With r²SCAN+DMFT at 600 K with a fixed double counting, we obtain for MnGaN2 (Pna21) (double counting: fixed, bands: r2scan, kelvin: 600) a sensitivity of the electrical resistivity to a factor-of-ten decrease in the assumed scattering rate of 3 %, a DMFT power factor in the paramagnetic state at 600 K of 0.1 μW/(cm K²) and an electronic contribution to the thermal conductivity of the paramagnetic phase at 600 K (DMFT) of 3.5 W/m·K.
Calculations on AlCrGe (Fdd2, #43) (double counting: fixed, bands: r2scan, kelvin: 600) with r²SCAN+DMFT at 600 K with a fixed double counting yield a sensitivity of the electrical resistivity to a factor-of-ten decrease in the assumed scattering rate of 21 % and an electronic contribution to the thermal conductivity of the paramagnetic phase at 600 K (DMFT) of 4.7 W/m·K.
With r²SCAN+DMFT at 600 K with a fixed double counting, we obtain for B2 CoFe (Pm-3m, #221) (double counting: fixed, bands: r2scan, kelvin: 600) a sensitivity of the electrical resistivity to a factor-of-ten decrease in the assumed scattering rate of 9 %, a DMFT power factor in the paramagnetic state at 600 K of 0.2 μW/(cm K²) and an electronic contribution to the thermal conductivity of the paramagnetic phase at 600 K (DMFT) of 18.5 W/m·K.
With r²SCAN+DMFT at 600 K with a fixed double counting, we obtain for Al3Ni2Mn (P4/mmm, #123) a sensitivity of the electrical resistivity to a factor-of-ten decrease in the assumed scattering rate of 33 %, a DMFT power factor in the paramagnetic state at 600 K of 0.3 μW/(cm K²) and an electronic contribution to the thermal conductivity of the paramagnetic phase at 600 K (DMFT) of 17.5 W/m·K.